First-principles data

Formula	Method	Remark	Result
the reaction AlCl4* → AlCl3* + Cl* on Al/Ir-terminated IrAl(110)	optB88-vdW//rev-vdW-DF2	this method puts whole depositions too far uphill	reaction energy (each species adsorbed separately) -0.49 eV
gas-phase dissociation Zn(OEt)2⁻ → Zn(OEt)⁻ + OEt	ωB97M-V//ωB97X-D3(BJ)	not checked against measurements; a structure keeps a stray imaginary mode	dissociation energy at 0 K 2.20 eV